Calculated properties

* HfZrNi2Sn2 [R3m], +1% uniaxial strain along [0001]: DFT (LDA) average volume per atom 18.0 Å3/atom
* ordered Sn0.5Si0.5O2 [F-43m, No. 216]: r2SCAN+D3(BJ)-ATM Voigt–Reuss–Hill shear modulus 24.08 GPa, VRH-averaged elastic modulus E 67.62 GPa, second-order elastic constant C11 133.4 GPa, second-order elastic constant C12 109.6 GPa, second-order elastic constant C44 38.47 GPa